DFT results

- C1 Ge1 Pb1 Sn1 (#156), (11-20) facet, slab thickness = 6.1 Å: LDA density of states within about 0.2 eV of the Fermi level 0.529 states/eV per atom
- Mo2 Ta2 W3 (#42): PET-OMat-S (machine-learned potential) bulk modulus 250 GPa
- Al2 Ga1 P3 (#44), (010) facet, slab thickness = 5.8 Å: PBEsol surface energy 1.09 J/m2
- ordered Sn0.375Si0.625 (#1), neutral vacancy on the Si sublattice (V_Si) (site 1 of 5), 32-atom supercell, Si-rich conditions: PET-OMat-S (machine-learned potential) formation energy 0.19 eV
- tin(IV) oxide (#154), neutral vacancy on the O sublattice (V_O), 27-atom supercell, Sn-rich conditions: LDA formation energy 0.19 eV
- 2H-tungsten(IV) telluride (#194), sheet, 1L: optB86b-vdW cleavage energy 0.41 J/m2
- Mn2FeNi (P4/mmm): PBEsol formation energy 0.09 eV/atom
- sodium metatantalate (#63), (100) facet, slab thickness = 3.6 Å: PBE surface energy 0.37 J/m2
- ordered Si0.5Ge0.5 (#166): PBEsol volume 21.3 Å³/atom
- CsCl-type AlCo: PBEsol density of states within about 0.4 eV of the Fermi level 0.427 states/eV per atom, Drude plasma energy (mean over directions) 4.071 eV, resistivity times mean free path, ρλ (mean over directions) 16.68 10⁻¹⁶ Ω m²
- ordered Hf0.5Zr0.5SiO4 (#82): PBE formation energy -3.05 eV/atom
- CaGe2 (P63mc), (11-20) surface, 8.0 Å film: PBE+D3(BJ) ionization potential 4.15 eV
- Co1 Ni2, (0001) film, ~12 Å slab cut parallel to the {111} planes of the cubic parent structure: PBEsol magnetic moment 1.01 μB/atom
- As2 Ga3 P1 (#44): PBEsol volume 21.8 Å³/atom
- Cu1 In5 Se8 (#216), neutral Cu on the Se site (Cu_Se) (next to 1 Cu and 3 In), 28-atom host supercell: r2SCAN mean outward shift of the defect site's first shell of neighbours 0.021 Å, largest shift of a host atom 0.326 Å
- H4FeMnO4 (P2/m), sheet, 1 layer: rVV10 (remark: not the ground state) largest spin moment on one atom 4.168 μB